* amorphous SiO2 bearing 4.1 OH per nm², with adsorbed CH4, non-dissociative adsorption, θ = 0.69 nm⁻²: HSE06-D3//r2SCAN+rVV10 (remark: the same calculation in r2SCAN+rVV10 missed its lab check; one small patch, and a learned potential made the glass; the surface is metastable, as it has a lower form) adsorption energy (negative if bound) -0.24 eV
* adsorbed HCHO on Sc–Si-terminated ScSi(010) (lattice constants ordered c < a < b): rev-vdW-DF2 (remark: this method missed its lab check) adsorption energy E_ads (negative = bound) -2.14 eV, formation energy referenced to gas-phase CH4, H2O and H2 0.19 eV
* BCl3 adsorbed on fluorinated wurtzite ZnO(10-10), with 11.9 F per nm², coverage 0.75 per nm², intact: r2SCAN+rVV10 (remark: not checked against measurements; the surface is metastable, as it has a lower form; at best metastable, as a reacted form is lower in r2SCAN+rVV10; a bond of the surface opens) adsorption energy (negative if bound) -1.12 eV
* Mo(CO)6/H(1 ML, fcc)/Co(0001), non-dissociative adsorption, θ = 1.19 nm⁻²: r2SCAN+rVV10 (remark: not checked against measurements) adsorption energy (negative if bound) -0.46 eV
* SF6 adsorbed on amorphous InGaZnO4 with 6.9 OH per nm², coverage 0.86 per nm², intact: r2SCAN+rVV10 (remark: not checked against measurements; one small patch, and a learned potential made the glass; the surface is metastable, as it has a lower form) adsorption energy (negative if bound) -0.41 eV
* CO-adsorbed hydroxylated m-HfO2 (-111) surface, 2.3 bridging and 2.3 terminal OH groups/nm², non-dissociative adsorption, θ = 0.76 nm⁻²: ωB97M-V//r2SCAN+rVV10 (remark: not checked against measurements) adsorption energy (negative if bound) -0.58 eV
* Cl_ads on C54-TiSi2(111) with Si termination and a preadsorbed Si areal density of 8.8 nm⁻², A = 1.36 nm²: optB88-vdW//rev-vdW-DF2 (remark: the same calculation in rev-vdW-DF2 missed its lab check on clean surfaces) adsorption energy E_ads (negative = bound) -3.23 eV, coverage-induced change in adsorption energy from the clean surface (positive if weaker) 0.02 eV
* SiH2I2 adsorbed on Si-terminated MnP-type RhSi(011) (axes b < a < c) precovered with 1.9 acac per nm², 1.58 nm² cell, acac: acetylacetonate: optB88-vdW//rev-vdW-DF2 (remark: the same calculation in rev-vdW-DF2 missed its lab check on clean surfaces; an adsorbed state may be short-lived; it may split as it lands) adsorption energy E_ads (negative = bound) -0.96 eV
* NbCl5 adsorbed on a β-Si3N4(0001) surface terminated with 6.0 NH2 nm⁻² and 6.0 NH nm⁻², non-dissociative adsorption, θ = 0.67 nm⁻²: HSE06-D3//r2SCAN+rVV10 (remark: not checked against measurements) adsorption energy (negative if bound) -1.62 eV
* SiMe3(OMe) adsorbed on amorphous Al2O3 with 7.2 OH per nm², non-dissociative adsorption, θ = 0.90 nm⁻²: r2SCAN+rVV10 (remark: not checked against measurements; one small patch, and a learned potential made the glass; the surface is metastable, as it has a lower form) adsorption energy (negative if bound) -1.19 eV
* Ru(C6H6)(chd) adsorbed on Ru(0001) precovered with 7.5 O per nm², 1.59 nm² cell, chd: 1,3-cyclohexadiene: r2SCAN+rVV10//rev-vdW-DF2 (remark: the same calculation in rev-vdW-DF2 missed its lab check on clean surfaces) adsorption energy E_ads (negative = bound) -1.76 eV, coverage-induced change in adsorption energy from the clean surface (positive if weaker) 0.38 eV
* BuPO3H2 adsorbed on Si0.5Ge0.5(100)-(2×1), with one H on each dimer atom, non-dissociative adsorption, θ = 0.41 nm⁻²: RPBE-D3//r2SCAN+rVV10 (remark: not checked against measurements; one random arrangement of the alloy; at best metastable, as a reacted form is lower in r2SCAN+rVV10) adsorption energy (negative if bound) -0.62 eV
* H2 adsorbed on Mo(110) precovered with 12.5 CO per nm², 1.12 nm² cell: RPBE//rev-vdW-DF2 (remark: the same calculation in rev-vdW-DF2 missed its lab check on clean surfaces) adsorption energy E_ads (negative = bound) 0.00 eV
* trisilylamine adsorbed on Si(100)-(2×1), with one Cl on each dimer atom, non-dissociative adsorption, θ = 0.85 nm⁻²: r2SCAN+rVV10 (remark: not checked against measurements) adsorption energy (negative if bound) -0.33 eV
* Ti(OMe)4 adsorbed on bare cubic TaN(100), distorted, non-dissociative adsorption, θ = 0.65 nm⁻²: rev-vdW-DF2 (remark: the same calculation in r2SCAN+rVV10 missed its lab check; the thin slab distorts; counts from the monomer, though the vapour can be largely dimers; the surface is metastable, as it has a lower form) adsorption energy (negative if bound) -4.69 eV
* acetylacetone in its enol form on bare Ta(110), non-dissociative adsorption, θ = 0.81 nm⁻²: vdW-DF2 (remark: the same calculation in r2SCAN+rVV10 missed its lab check) adsorption energy (negative if bound) -2.03 eV
* tBuNH2 adsorbed on bare TiN(100), non-dissociative adsorption, θ = 0.86 nm⁻²: vdW-DF2 (remark: the same calculation in r2SCAN+rVV10 missed its lab check) adsorption energy (negative if bound) -0.96 eV
* TiCl4 adsorbed on GaN(0001), with three F for every four top Ga atoms, coverage 0.95 per nm², intact: RPBE-D3//r2SCAN+rVV10 (remark: not checked against measurements; partly dissociated, with a bond stretched by over 18%; the slab has an unscreened polarization field; a bond of the surface opens) adsorption energy (negative if bound) -1.99 eV
* CH2CHCCH* on Rh(211): RPBE//rev-vdW-DF2 (remark: the same calculation in rev-vdW-DF2 missed its lab check) adsorption energy E_ads (negative = bound) -2.46 eV, formation energy ΔEf with respect to gaseous CH4 and H2 4.66 eV
* SF6* on rutile TiO2(110) chlorinated with 2.6 on-top and 2.6 bridging Cl per nm², non-dissociative adsorption, θ = 0.87 nm⁻²: ωB97M-V//r2SCAN+rVV10 (remark: not checked against measurements; depends on the slab's thickness) adsorption energy (negative if bound) -0.52 eV
* freestanding monolayer h-BN with adsorbed BCl3, non-dissociative adsorption, θ = 0.74 nm⁻²: HSE06-D3//r2SCAN+rVV10 (remark: not checked against measurements) adsorption energy (negative if bound) -0.39 eV
* Ti(NMe2)4 adsorbed on bare NiAl(110), non-dissociative adsorption, θ = 1.08 nm⁻²: rev-vdW-DF2 (remark: the same calculation in r2SCAN+rVV10 missed its lab check) adsorption energy (negative if bound) -1.54 eV
* CF3COOH adsorbate on a clean RuAl(110) substrate, non-dissociative adsorption, θ = 1.00 nm⁻²: vdW-DF2 (remark: the same calculation in r2SCAN+rVV10 missed its lab check) adsorption energy (negative if bound) -0.69 eV
* CH3 on the Si-terminated PtSi(011) surface (axes b < a < c): optB88-vdW//rev-vdW-DF2 (remark: the same calculation in rev-vdW-DF2 missed its lab check) adsorption energy E_ads (negative = bound) -2.99 eV, formation energy ΔEf with respect to gaseous CH4 and H2 -0.58 eV